Calculated properties

| compound | space group | functional | result |
|---|---|---|---|
| PbMnPuO5 | P-1 | r2SCAN+U | Pu 6d electron count per atom (filled states) 1.6; band center ε_6d − E_VBM of occupied Pu states -4.19 eV; Pu 5f electron count per atom (filled states) 4.7; band center ε_5f − E_VBM of occupied Pu states -2.20 eV; O 2p electron count per atom (filled states) 4.7; band center ε_2p − E_VBM of occupied O states -3.09 eV |
| K4CrO4(NO3)2 | P21/c, no. 14 | DFT-r2SCAN | O 2p electron count per atom (filled states) 4.6; band center ε_2p − E_VBM of occupied O states -2.30 eV |
| MgHfRh2 | Fm-3m, no. 225 | DFT-r2SCAN | Hf 5d electron count per atom (filled states) 3.0; E_F-referenced center of mass of the occupied Hf 5d partial DOS -3.23 eV; Rh 4d electron count per atom (filled states) 8.5; E_F-referenced center of mass of the occupied Rh 4d partial DOS -3.09 eV |
| MnFeP2 | Pmc21, no. 26 | DFT-r2SCAN | Mn 3d electron count per atom (filled states) 5.9; E_F-referenced center of mass of the occupied Mn 3d partial DOS -2.78 eV; Fe 3d electron count per atom (filled states) 7.0; E_F-referenced center of mass of the occupied Fe 3d partial DOS -2.66 eV; P 3p electron count per atom (filled states) 3.6; E_F-referenced center of mass of the occupied P 3p partial DOS -5.14 eV |
| Sc6Mg2CO | Fm-3m, no. 225 | DFT-r2SCAN | Sc 3d electron count per atom (filled states) 1.9; E_F-referenced center of mass of the occupied Sc 3d partial DOS -1.24 eV; C 2p electron count per atom (filled states) 3.6; E_F-referenced center of mass of the occupied C 2p partial DOS -2.72 eV; O 2p electron count per atom (filled states) 5.0; E_F-referenced center of mass of the occupied O 2p partial DOS -6.19 eV |
| Ce2TiWN6 | P21/c, no. 14 | DFT-r2SCAN | W 5d electron count per atom (filled states) 3.3; band center ε_5d − E_VBM of occupied W states -4.48 eV; N 2p electron count per atom (filled states) 3.9; band center ε_2p − E_VBM of occupied N states -2.88 eV |
| RaSeF | C2/m, no. 12 | r2SCAN+rVV10 | Se 4p electron count per atom (filled states) 4.8; band center ε_4p − E_VBM of occupied Se states -1.88 eV; F 2p electron count per atom (filled states) 5.8; band center ε_2p − E_VBM of occupied F states -4.48 eV |
| LaGdZn2As2O2 | P4mm, no. 99 | DFT-r2SCAN | Gd 4f electron count per atom (filled states) 7.1; band center ε_4f − E_VBM of occupied Gd states -4.94 eV; Zn 3d electron count per atom (filled states) 10; band center ε_3d − E_VBM of occupied Zn states -7.43 eV; As 4s electron count per atom (filled states) 1.7; band center ε_4s − E_VBM of occupied As states -10.78 eV |
| Ac2RhSi3 | Fmmm | DFT-r2SCAN | Si 3p electron count per atom (filled states) 2.8; E_F-referenced center of mass of the occupied Si 3p partial DOS -3.03 eV |
| LaIrZn2Al | Imm2, no. 44 | DFT-r2SCAN | Zn 3d electron count per atom (filled states) 9.9; E_F-referenced center of mass of the occupied Zn 3d partial DOS -7.41 eV; Al 3p electron count per atom (filled states) 2.6; E_F-referenced center of mass of the occupied Al 3p partial DOS -3.15 eV |
| La2YZnS5 | Cmc21 | DFT-r2SCAN | La 5d electron count per atom (filled states) 1.8; La 4f electron count per atom (filled states) 0.2; E_F-referenced center of mass of the occupied La 4f partial DOS -3.30 eV; Y 4d electron count per atom (filled states) 1.9; Zn 3d electron count per atom (filled states) 10; E_F-referenced center of mass of the occupied Zn 3d partial DOS -8.81 eV |
| Cs6SF4 | Cmcm | r2SCAN+rVV10 | Cs 5p electron count per atom (filled states) 5.9; band center ε_5p − E_VBM of occupied Cs states -8.60 eV; S 3p electron count per atom (filled states) 5.4; band center ε_3p − E_VBM of occupied S states -0.38 eV; F 2p electron count per atom (filled states) 5.8; band center ε_2p − E_VBM of occupied F states -3.75 eV |
| AlCrS3 | Pnma, no. 62 | DFT-r2SCAN | Al 3p electron count per atom (filled states) 1.6; Cr 3d electron count per atom (filled states) 4.7; band center ε_3d − E_VBM of occupied Cr states -1.78 eV; S 3p electron count per atom (filled states) 4.7; band center ε_3p − E_VBM of occupied S states -2.51 eV |
| La6Bi3SbTe2 | C2/m | r2SCAN+rVV10 | La 5d electron count per atom (filled states) 2.0; La 4f electron count per atom (filled states) 0.2; E_F-referenced center of mass of the occupied La 4f partial DOS -1.89 eV; Bi 6s electron count per atom (filled states) 1.6; E_F-referenced center of mass of the occupied Bi 6s partial DOS -10.79 eV; Bi 6p electron count per atom (filled states) 3.7 |
| La2Ni3Zn | Fmmm, no. 69 | DFT-r2SCAN | La 5d electron count per atom (filled states) 2.4; E_F-referenced center of mass of the occupied La 5d partial DOS -2.28 eV; La 4f electron count per atom (filled states) 0.2; E_F-referenced center of mass of the occupied La 4f partial DOS -1.64 eV; Ni 3d electron count per atom (filled states) 8.9; E_F-referenced center of mass of the occupied Ni 3d partial DOS -1.74 eV |
| AuGeSi | Pmm2, no. 25 | DFT-r2SCAN | Au 5d electron count per atom (filled states) 9.6; E_F-referenced center of mass of the occupied Au 5d partial DOS -4.36 eV; Ge 4s electron count per atom (filled states) 1.4; E_F-referenced center of mass of the occupied Ge 4s partial DOS -8.89 eV; Ge 4p electron count per atom (filled states) 2.7; E_F-referenced center of mass of the occupied Ge 4p partial DOS -3.30 eV |
| Mo2Fe3Si | P63/mmc, no. 194 | DFT-r2SCAN | Mo 4d electron count per atom (filled states) 5.4; E_F-referenced center of mass of the occupied Mo 4d partial DOS -2.62 eV; Fe 3d electron count per atom (filled states) 6.7; E_F-referenced center of mass of the occupied Fe 3d partial DOS -2.87 eV; Si 3p electron count per atom (filled states) 3.1; E_F-referenced center of mass of the occupied Si 3p partial DOS -4.56 eV |
| HfCuB | Cmcm, no. 63 | DFT-r2SCAN | Hf 5d electron count per atom (filled states) 3.1; E_F-referenced center of mass of the occupied Hf 5d partial DOS -2.96 eV; Cu 3d electron count per atom (filled states) 9.7; E_F-referenced center of mass of the occupied Cu 3d partial DOS -3.40 eV; B 2p electron count per atom (filled states) 2.6; E_F-referenced center of mass of the occupied B 2p partial DOS -3.99 eV |
| C10H6CoN6NaO8 | P-1, no. 2 | r2SCAN+rVV10 | Co 3d electron count per atom (filled states) 7.4; band center ε_3d − E_VBM of occupied Co states -1.27 eV; C 2p electron count per atom (filled states) 2.4; band center ε_2p − E_VBM of occupied C states -5.51 eV; O 2p electron count per atom (filled states) 4.6; band center ε_2p − E_VBM of occupied O states -3.38 eV |
| Ti4Nb4Ru | Fmmm, no. 69 | DFT-r2SCAN | Ti 3d electron count per atom (filled states) 2.8; E_F-referenced center of mass of the occupied Ti 3d partial DOS -1.46 eV; Nb 4d electron count per atom (filled states) 4.4; E_F-referenced center of mass of the occupied Nb 4d partial DOS -1.74 eV; Ru 4d electron count per atom (filled states) 7.3; E_F-referenced center of mass of the occupied Ru 4d partial DOS -2.77 eV |
| FeCrV4O12 | C2, no. 5 | r2SCAN+U | O 2p electron count per atom (filled states) 4.8; band center ε_2p − E_VBM of occupied O states -3.91 eV |
| CsCaHgBr5 | C2/c, no. 15 | r2SCAN+rVV10 | Cs 5p electron count per atom (filled states) 6.0; band center ε_5p − E_VBM of occupied Cs states -6.31 eV; Hg 5d electron count per atom (filled states) 10; band center ε_5d − E_VBM of occupied Hg states -5.35 eV; Br 4p electron count per atom (filled states) 5.7; band center ε_4p − E_VBM of occupied Br states -1.04 eV |
| Mn3Ni4Al | I4/mmm, no. 139 | DFT-r2SCAN | Mn 3d electron count per atom (filled states) 5.6; E_F-referenced center of mass of the occupied Mn 3d partial DOS -3.01 eV; Ni 3d electron count per atom (filled states) 8.8; E_F-referenced center of mass of the occupied Ni 3d partial DOS -2.67 eV; Al 3p electron count per atom (filled states) 2.8; E_F-referenced center of mass of the occupied Al 3p partial DOS -4.10 eV |
| Cs3AcTa2O8 | P-3m1, no. 164 | DFT-r2SCAN | Ta 5d electron count per atom (filled states) 2.6; band center ε_5d − E_VBM of occupied Ta states -2.31 eV; O 2p electron count per atom (filled states) 4.9; band center ε_2p − E_VBM of occupied O states -1.32 eV |